Calculated properties

L12 Al3Mg by PET-OMAD, quasi-harmonic to first order (on a structure that the potential relaxed and DFT didn't) → mean linear thermal expansion at 300 K by a learned potential 32.1 10⁻⁶/K, mean Grüneisen parameter at 300 K by a learned potential 2.54, thermal expansion along a at 300 K by a learned potential 32.1 10⁻⁶/K, thermal expansion along b at 300 K by a learned potential 32.1 10⁻⁶/K, thermal expansion along c at 300 K by a learned potential 32.1 10⁻⁶/K
cubic Hg2MgCe (space group Fm-3m) by PET-OMat, quasi-harmonic to first order (on a structure that the potential relaxed and DFT didn't) → mean linear thermal expansion at 300 K by a learned potential 22.6 10⁻⁶/K, mean Grüneisen parameter at 300 K by a learned potential 1.89, thermal expansion along a at 300 K by a learned potential 22.6 10⁻⁶/K, thermal expansion along b at 300 K by a learned potential 22.6 10⁻⁶/K, thermal expansion along c at 300 K by a learned potential 22.6 10⁻⁶/K